{"formula": "HfVPt2Se8", "sg": "P2/m", "case": "spins alternating (001) planes", "xc": "HSE06+D3(BJ)", "remark": "doubtful: it includes the strain energy of another functional's geometry", "energy relative to the ferromagnetically initialized configuration [meV per V atom]": -7.33}
{"formula": "Ca2VO4", "sg": "Pbam", "case": "no spin", "xc": "LDA", "remark": "doubtful: it includes the strain energy of another functional's geometry", "energy relative to the ferromagnetically initialized configuration [meV per V atom]": 172.7}
{"formula": "V2TaNbO8", "sg": "Cmm2", "case": "no spin", "xc": "r2SCAN+rVV10", "remark": "doubtful: it includes the strain energy of another functional's geometry", "energy relative to the ferromagnetically initialized configuration [meV per V atom]": 798.2}
{"formula": "ZrVSi2O7", "sg": "C2", "case": "no spin", "xc": "mBEEF", "remark": "doubtful: it includes the strain energy of another functional's geometry", "energy relative to the ferromagnetically initialized configuration [meV per V atom]": 2325}
{"formula": "PbVS3", "sg": "Cmc21", "case": "spins alternating (001) planes", "xc": "r2SCAN", "remark": "doubtful: it includes the strain energy of another functional's geometry", "energy relative to the ferromagnetically initialized configuration [meV per V atom]": 34.30}
{"formula": "VF4 (vanadium tetrafluoride)", "sg": "P21/c", "case": "no spin", "xc": "r2SCAN+D3(BJ)", "energy relative to the ferromagnetically initialized configuration [meV per V atom]": 501.2}
{"formula": "Zr2VAl3", "sg": "R-3m", "case": "spins alternating (10-11) planes", "xc": "LDA", "remark": "doubtful: it includes the strain energy of another functional's geometry", "energy relative to the ferromagnetically initialized configuration [meV per V atom]": -0.28}
{"formula": "VPt3Se4Te4", "sg": "P3m1", "case": "no spin", "xc": "HSE06+D3(BJ)", "remark": "doubtful: it includes the strain energy of another functional's geometry", "energy relative to the ferromagnetically initialized configuration [meV per V atom]": 998.4}
{"formula": "Ta5VPt2", "sg": "P-4m2", "case": "spins alternating (001) planes", "xc": "TM", "remark": "doubtful: it includes the strain energy of another functional's geometry", "energy relative to the ferromagnetically initialized configuration [meV per V atom]": 19.67}
{"formula": "AlVNb2O8", "sg": "Cm", "case": "no spin", "xc": "PBEsol", "energy relative to the ferromagnetically initialized configuration [meV per V atom]": 406.2}
{"formula": "V3GaO8", "sg": "Cm", "case": "no spin", "xc": "PBEsol", "energy relative to the ferromagnetically initialized configuration [meV per V atom]": 59.14}
{"formula": "CdVF6", "sg": "Fm-3m", "case": "spins alternating (111) planes", "xc": "B1WC", "remark": "doubtful: it includes the strain energy of another functional's geometry", "energy relative to the ferromagnetically initialized configuration [meV per V atom]": 29.07}
{"formula": "HfZrVTe6", "sg": "Cm", "case": "spins alternating (001) planes", "xc": "rVV10", "remark": "doubtful", "energy relative to the ferromagnetically initialized configuration [meV per V atom]": 0.70}
{"formula": "TaWV2S8", "sg": "Pmm2", "case": "spins alternating (010) planes", "xc": "BEEF-vdW", "remark": "doubtful: it includes the strain energy of another functional's geometry", "energy relative to the ferromagnetically initialized configuration [meV per V atom]": -0.81}
{"formula": "VPt2S6", "sg": "R-3", "case": "no spin", "xc": "r2SCAN", "remark": "doubtful: it includes the strain energy of another functional's geometry", "energy relative to the ferromagnetically initialized configuration [meV per V atom]": 406.8}
{"formula": "ZnVAlO4", "sg": "Imma", "case": "no spin", "xc": "BEEF-vdW", "remark": "doubtful: it includes the strain energy of another functional's geometry", "energy relative to the ferromagnetically initialized configuration [meV per V atom]": 649.1}